Simulation summary

Task: estimate the VASP (HSE06 on PBE+U geometries) result for C in 10 nm of Ga21In15N36.
Answer: defect energy level relative to the valence band maximum 0.7872 eV, electron capture barrier 0.285 eV, log₁₀ of the Shockley-Read-Hall (SRH) carrier lifetime -6.49 s and common logarithm of the IQE at 10 amperes per square centimeter 1.84 %

Task: estimate the HSE06 with charge correction, with the valence edge from PBE+U shifted to HSE06 result for Be in 4 nm of Ga17In19N36.
Answer: defect energy level relative to the valence band maximum 0.7980 eV